Computed values

MoPt3Si5 [P3m1, #156] by AM05 -> computed band gap 0.0 eV
ZrSiS4 [I4_1/amd, #141], at 4 gigapascals by MS-B86bl -> computed band gap 1.9 eV
MgPd4O8 [R-3m, #166], under +2.4% shear between [11-20] and [1-100] by PBEsol+DMFT -> computed band gap 0.4 eV
ZrTaTi6 [Amm2, #38] by HSEsol -> computed band gap 0.0 eV
Hg2MgSeTe2 [P3m1, #156], fixed Hg2CdSeTe2 cell by DFT-LDA -> computed band gap 0.0 eV
PbScAuSe3 [P21/m] by DFT (PBEsol) -> computed band gap 0.3 eV
CsLuZnF6 [P312, #149] by HSE06 hybrid DFT -> computed band gap 7.6 eV
RbCdCO3H [P-6m2, #187], fixed KCdCO3H cell by DFT-LDA -> computed band gap 1.1 eV
BeCd3Se2Te2 [Pmm2, #25] by r2SCAN0 -> computed band gap 2.5 eV
Na2FeBr4 [Cmmm], spins up-up-down by BLYP -> computed band gap 0.0 eV
Li3SbO4 [P-43n, #218] by HSE06 hybrid DFT -> computed band gap 4.2 eV
Ba3ZnP2O [P4/mmm, #123], at 4.5 gigapascals by GW (G₀W₀@r2SCAN) -> computed band gap 1.1 eV
Ga2S3 [R-3m, #166] by M08-SO -> computed band gap 3.3 eV [lab value: Ga2S3 (Cc): band gap 2.8 eV]
RuPt2Ni2Ga5 [P4mm, #99] by HSE06 hybrid DFT -> computed band gap 0.0 eV
Hf2ZrVMn2Si4 [Cm, #8] by HISS+SOC -> computed band gap 0.0 eV
Ba2Sc2O5 [P4/mmm] by DFT (PBEsol) -> computed band gap 1.5 eV
ordered Ba0.8Ca0.2Te [R-3m, #166], (0001) biaxial strain, ε = +3% by HSE06 hybrid DFT -> computed band gap 2.2 eV
Sc3Ag3Te2Se4 [C2/m, #12] by r2SCAN meta-GGA -> computed band gap 0.8 eV
In6S2Se2Te5 [C2/m, #12], fixed Sb6S2Se2Te5 cell by r2SCAN+D3(BJ) -> computed band gap 0.0 eV
Cd2AlNS2 [Cmc2_1, #36], fixed Zn2AlNS2 cell by GW (G₀W₀@r2SCAN) -> computed band gap 3.3 eV
TiVN2 [R-3m, #166], (0001) biaxial strain, ε∥ = -2.25%, ε⊥ = 0 by PBEsol+DMFT -> computed band gap 0.0 eV
Mg4RhAu [Cmmm, #65] by vdW-DF3-opt2 -> computed band gap 0.0 eV
Mg2Hg3Se5 [I-4m2] by revM06 -> computed band gap 2.6 eV
FeSnPb [Ima2, #46], spin polarization neglected by HSE06 hybrid DFT -> computed band gap 0.0 eV